Simulation summary

formula & symmetry & method & refractive index at 589 nm in a direction 42° from the a axis & real part of the refractive index for E ∥ b at 589 nm & refractive index (589 nm, 31° from c) \\
\hline
SrAuSbTe3 & P21/m, #11 & r²SCAN+rVV10 shifted to the HSE06 gap & 4.69 & 4.83 & 5.05 \\